According to linear response in PBEsol, LuRu (Pm$\bar{3}$m, No. 221) has an electron-phonon coupling λ of 0.40.
At the linear response in PBEsol level, CaPtBi (F-43m) shows an electron-phonon coupling λ of 0.46.
At the linear response in r2SCAN level, Li$_{3}$Pd$_{2}$H$_{5}$ (Immm, No. 71) shows an electron-phonon coupling λ of 0.67.
At the linear response in PBEsol level, TiNbC$_{2}$ (P6$_{3}$/mmc, No. 194) shows an electron-phonon coupling λ of 0.97.
At the linear response in PBEsol level, Sc2TcBe (Fm-3m) shows an electron-phonon coupling λ of 0.58.
At the linear response in PBEsol level, MgHg2 (I4/mmm) shows an electron-phonon coupling λ of 0.48.
At the linear response in PBEsol level, BaPdSi (P2$_{1}$3, No. 198) shows an electron-phonon coupling λ of 0.18.
At the linear response in PBEsol level, AgCu2AsTe4 (I-42m) shows an electron-phonon coupling λ of 0.21.
At the linear response in PBEsol level, ThBeSi (P6$_{3}$/mmc, No. 194) shows an electron-phonon coupling λ of 0.10.
At the linear response in PBEsol level, SrRh2SbAs (I4mm) shows an electron-phonon coupling λ of 0.63.
According to linear response in PBEsol, Ta$_{3}$GaB$_{4}$ (P$\bar{6}$m2, No. 187) has an electron-phonon coupling λ of 0.40.
According to linear response in PBEsol, AlHf$_{3}$N$_{2}$ (P6$_{3}$/mmc, No. 194) has an electron-phonon coupling λ of 0.39.
According to linear response in PBEsol, ScHfN$_{2}$ (R$\bar{3}$m, No. 166) has an electron-phonon coupling λ of 0.41.
According to linear response in PBEsol, ZrBeB (I4$_{1}$md, No. 109) has an electron-phonon coupling λ of 0.46.
According to linear response in PBEsol, TiP (P63/mmc) has an electron-phonon coupling λ of 0.35.
At the linear response in PBEsol level, Li$_{3}$Sc$_{3}$AlGe$_{2}$ (P$\bar{6}$2m, No. 189) shows an electron-phonon coupling λ of 0.17.